Within DD-r2SCAN, In on Ga's site next to a vacancy of N in wurtzite GaN (space group P63mc) (in its lowest form at each charge) (remark: not checked against measurements) is found to have a relaxation volume (charge 0) of 4.2 Å³, a slope of the formation energy with tensile biaxial strain in the (001) plane (charge 0) of 1 meV/%, a slope of the formation energy with tensile strain under uniaxial stress along [100] (charge 0, minimum over orientations) of -7 meV/% and a slope of the formation energy with tensile strain under uniaxial stress along [100] (charge 0, maximum over orientations) of 15 meV/%. Within RPBE, interstitial P in Co (space group P63/mmc) (ferromagnetic, most stable site, P next to 8 Co) (remark: rough, from a coarse k-mesh) is found to have a relaxation volume of 17.8 Å³. The Cu(i)–Ca(Al) complex in α-aluminum oxide (in its lowest form at each charge) was studied in DD-r2SCAN (remark: not checked against measurements), where its relaxation volume (charge 0) equals 21.6 Å³, its slope of the formation energy with tensile biaxial strain in the (001) plane (charge 0) equals -632 meV/% and its slope of the formation energy with tensile strain under uniaxial stress along [100] (charge 0) equals -223 meV/%. Hf on Al's site next to Ti on Al's site in wurtzite AlN (space group P63mc) (in its lowest form at each charge) was studied in HSE (remark: the spin is unsure; not checked against measurements), where its relaxation volume (charge -1, Fermi level at the valence band top) equals 16.2 Å³, its relaxation volume (charge -1, Fermi level at the conduction band bottom) equals 9.2 Å³, its slope of the formation energy with tensile biaxial strain in the (001) plane (charge -1, Fermi level at the valence band top) equals -449 meV/%, its slope of the formation energy with tensile strain under uniaxial stress along [100] (charge -1, Fermi level at the valence band top, minimum over orientations) equals -187 meV/% and its slope of the formation energy with tensile strain under uniaxial stress along [100] (charge -1, Fermi level at the valence band top, maximum over orientations) equals -118 meV/%. Within DD-r2SCAN, Re on Zn's site in wurtzite ZnO (space group P63mc) (in its lowest form at each charge) (remark: not checked against measurements) is found to have a relaxation volume (charge +2, Fermi level at the valence band top) of 11.6 Å³, a relaxation volume (charge +2, Fermi level at the conduction band bottom) of 16.6 Å³, a slope of the formation energy with tensile biaxial strain in the (001) plane (charge +2, Fermi level at the valence band top) of -216 meV/%, a slope of the formation energy with tensile strain under uniaxial stress along [100] (charge +2, Fermi level at the valence band top, minimum over orientations) of -84 meV/% and a slope of the formation energy with tensile strain under uniaxial stress along [100] (charge +2, Fermi level at the valence band top, maximum over orientations) of -9 meV/%. Within r²SCAN, the Si(Ga)–Li(Ga) complex in β-gallium(III) oxide (space group C2/m) (in its lowest form at each charge) (remark: not checked against measurements) is found to have a relaxation volume (charge 0) of -3.5 Å³. The V(Pt)–Re(Pt) complex in face-centered cubic platinum (in the lowest form on its migration path) was studied in RPBE (remark: the same calculation in PBEsol missed its lab check), where its relaxation volume equals -8.3 Å³. The V(As)–Te(As) complex in cubic gallium(III) arsenide (in the lowest form on its migration path) was studied in HSE (remark: a rival form or path lies close; the same calculation in r2SCAN missed its lab check), where its relaxation volume (charge -2, Fermi level at the valence band top) equals 1.0 Å³ and its relaxation volume (charge -2, Fermi level at the conduction band bottom) equals -36.5 Å³. N on O's site next to Si on Zr's site in monoclinic ZrO2 (space group P21/c) (in its lowest form at each charge) was studied in HSE (remark: not checked against measurements), where its relaxation volume (charge +3, Fermi level at the valence band top) equals -1.6 Å³, its relaxation volume (charge +3, Fermi level at the conduction band bottom) equals -3.3 Å³, its slope of the formation energy with tensile biaxial strain in the (001) plane (charge +3, Fermi level at the valence band top) equals 7 meV/% and its slope of the formation energy with tensile strain under uniaxial stress along [100] (charge +3, Fermi level at the valence band top) equals -2 meV/%. Within r²SCAN, interstitial S in TiAlN2 (space group I41/amd) (another low site, S takes a site of N and pushes that atom out, S next to 3 Al and 3 Ti and 3 N, host N displaced off the lattice sites, 0.07 Å from the nearest ideal N site) (remark: rough, from a coarse k-mesh) is found to have a relaxation volume of 21.8 Å³. I(i) migration in tantalum mononitride (TaN) (space group P-6m2) (at rest I takes a site of N and pushes that atom out, at the highest saddle for diffusion within the (001) plane, I next to 4 N and 4 Ta, host N/Ta displaced off the lattice sites) was studied in r²SCAN (remark: rough, from a coarse k-mesh), where its relaxation volume equals 34.3 Å³. Within r²SCAN, a Br(i) center in zircon (ZrSiO4) (in the lowest form on its migration path) (remark: a rival form or path lies close; not checked against measurements) is found to have a relaxation volume (charge +1, Fermi level at the valence band top) of 15.2 Å³ and a relaxation volume (charge +1, Fermi level at the conduction band bottom) of 19.7 Å³. A F(i) center in zirconium disilicide (ZrSi2) (space group Cmcm) (most stable site, F next to 1 Si and 1 Zr) was studied in r²SCAN (remark: rough, from a coarse k-mesh), where its relaxation volume equals 13.9 Å³. Bi on Sn's site in rutile SnO2 (space group P42/mnm) (in its lowest form at each charge) was studied in DD-r2SCAN (remark: not checked against measurements), where its relaxation volume (charge +1, Fermi level at the valence band top) equals 2.6 Å³, its relaxation volume (charge +1, Fermi level at the conduction band bottom) equals 11.2 Å³, its slope of the formation energy with tensile biaxial strain in the (001) plane (charge +1, Fermi level at the valence band top) equals -21 meV/% and its slope of the formation energy with tensile strain under uniaxial stress along [100] (charge +1, Fermi level at the valence band top) equals -4 meV/%. Vanadium replacing silicon neighboring boron replacing silicon in 4H-silicon carbide (in its lowest form at each charge) was studied in DD-r2SCAN (remark: not checked against measurements), where its relaxation volume (charge 0) equals -4.5 Å³, its slope of the formation energy with tensile biaxial strain in the (001) plane (charge 0) equals 104 meV/%, its slope of the formation energy with tensile strain under uniaxial stress along [100] (charge 0, minimum over orientations) equals 35 meV/% and its slope of the formation energy with tensile strain under uniaxial stress along [100] (charge 0, maximum over orientations) equals 45 meV/%. Within HSE, the V(Si)–Se(Si) complex in diamond cubic silicon (space group Fd-3m) (in its lowest form at each charge) is found to have a relaxation volume (charge -1, Fermi level at the valence band top) of -15.1 Å³, a relaxation volume (charge -1, Fermi level at the conduction band bottom) of -12.2 Å³, a slope of the formation energy with tensile biaxial strain in the (001) plane (charge -1, Fermi level at the valence band top, minimum over orientations) of 87 meV/%, a slope of the formation energy with tensile biaxial strain in the (001) plane (charge -1, Fermi level at the valence band top, maximum over orientations) of 174 meV/%, a slope of the formation energy with tensile strain under uniaxial stress along [110] (charge -1, Fermi level at the valence band top, minimum over orientations) of 16 meV/% and a slope of the formation energy with tensile strain under uniaxial stress along [110] (charge -1, Fermi level at the valence band top, maximum over orientations) of 147 meV/%. Within r²SCAN, H trapped at a vacancy of Nb in NbSi2 (space group P6222) (H next to 2 Si and 1 Nb) (remark: rough, from a coarse k-mesh) is found to have a relaxation volume of -2.8 Å³. C on N's site next to Si on B's site in BN (space group F-43m) (in its lowest form at each charge) was studied in HSE (remark: not checked against measurements), where its relaxation volume (charge +1, Fermi level at the valence band top) equals 8.3 Å³, its relaxation volume (charge +1, Fermi level at the conduction band bottom) equals 8.9 Å³, its slope of the formation energy with tensile biaxial strain in the (001) plane (charge +1, Fermi level at the valence band top) equals -328 meV/%, its slope of the formation energy with tensile strain under uniaxial stress along [110] (charge +1, Fermi level at the valence band top, minimum over orientations) equals -190 meV/% and its slope of the formation energy with tensile strain under uniaxial stress along [110] (charge +1, Fermi level at the valence band top, maximum over orientations) equals -141 meV/%. Within r²SCAN, a Cu(i) center in disilicon dinitride oxide (Si2N2O) (space group Cmc2_1) (in the lowest form on its migration path) (remark: not checked against measurements) is found to have a relaxation volume (charge 0) of 5.6 Å³. Within GGA-PBEsol, interstitial F in ZnTe (space group F-43m) (in the lowest form on its migration path) (remark: not checked against measurements) is found to have a relaxation volume (charge -1, Fermi level at the valence band top) of 1.9 Å³ and a relaxation volume (charge -1, Fermi level at the conduction band bottom) of -13.2 Å³. Within DD-r2SCAN, the Y(Ti)–N(O) complex in anatase titania (space group I4_1/amd) (in its lowest form at each charge) (remark: not checked against measurements) is found to have a relaxation volume (charge +1, Fermi level at the valence band top) of 21.3 Å³ and a relaxation volume (charge +1, Fermi level at the conduction band bottom) of 21.1 Å³. The S(C)–B(C) complex in carbon (C) (space group Fd-3m) (in its lowest form at each charge) was studied in r²SCAN, where its relaxation volume (charge +1, Fermi level at the valence band top) equals 9.0 Å³, its relaxation volume (charge +1, Fermi level at the conduction band bottom) equals 9.8 Å³, its slope of the formation energy with tensile biaxial strain in the (001) plane (charge +1, Fermi level at the valence band top) equals -451 meV/%, its slope of the formation energy with tensile strain under uniaxial stress along [110] (charge +1, Fermi level at the valence band top, minimum over orientations) equals -228 meV/% and its slope of the formation energy with tensile strain under uniaxial stress along [110] (charge +1, Fermi level at the valence band top, maximum over orientations) equals -217 meV/%. Within DD-r2SCAN, Al on Mg's site next to Ga on Mg's site in MgO (space group Fm-3m) (in its lowest form at each charge) (remark: the pair may not be bound; not checked against measurements) is found to have a relaxation volume (charge +2, Fermi level at the valence band top) of -2.7 Å³, a relaxation volume (charge +2, Fermi level at the conduction band bottom) of 18.0 Å³, a slope of the formation energy with tensile biaxial strain in the (001) plane (charge +2, Fermi level at the valence band top, minimum over orientations) of 38 meV/%, a slope of the formation energy with tensile biaxial strain in the (001) plane (charge +2, Fermi level at the valence band top, maximum over orientations) of 45 meV/%, a slope of the formation energy with tensile strain under uniaxial stress along [110] (charge +2, Fermi level at the valence band top, minimum over orientations) of 11 meV/% and a slope of the formation energy with tensile strain under uniaxial stress along [110] (charge +2, Fermi level at the valence band top, maximum over orientations) of 25 meV/%. Within r²SCAN, the H(i)–Ti(Hf) complex in hafnium orthosilicate (HfSiO4) (space group I4_1/amd) (in its lowest form at each charge) (remark: the pair may not be bound; not checked against measurements) is found to have a relaxation volume (charge -2, Fermi level at the valence band top) of 2.9 Å³ and a relaxation volume (charge -2, Fermi level at the conduction band bottom) of -5.1 Å³.